{"compound": "a-SiO2 slab with 4.1 surface OH per nm²", "system": "reaction O-H* + Mo(MeCp)(CO)2(NO) → O-Mo(CO)2(NO)* + MeCpH (Mo(MeCp)(CO)2(NO) = dicarbonyl(methylcyclopentadienyl)(nitrosyl)molybdenum) at a full inhibitor layer of (dimethylamino)trimethylsilane (bound by SiMe3(NMe2) + H* → SiC3H9* + C2H7N; 2.8 per nm²), less one molecule per cell,, 1.45 nm² surface unit cell", "method": "r2SCAN+rVV10", "remark": "not checked against measurements; includes a rearrangement of the surface; one patch of a glass that a learned potential made; the slab has a lower form", "E(adsorbed products) − E(separated reactants) [eV]": 0.04}